First-principles data

According to rev-vdW-DF2, Pd_Mo in Mo(100) (site depth 1.4 Å) has a height of Pd above the clean surface's top atoms of -1.09 Å, a displacement of Pd from the lattice site of 0.35 Å, a distance from Pd to the nearest Mo of 2.83 Å, a Bader charge of Pd of -0.77 e and a largest displacement of a host atom of 0.58 Å.
According to rev-vdW-DF2, substitutional Pd at the Ir site 0.6 Å below the Si-terminated IrSi(011) surface (lattice constants ordered b < a < c) has a height of Pd above the clean surface's top atoms of -0.48 Å, a displacement of Pd from the lattice site of 0.11 Å, a distance from Pd to the nearest Si of 2.44 Å, a distance from Pd to the nearest Ir of 2.80 Å, a Bader charge of Pd of -0.55 e and a largest displacement of a host atom of 0.08 Å.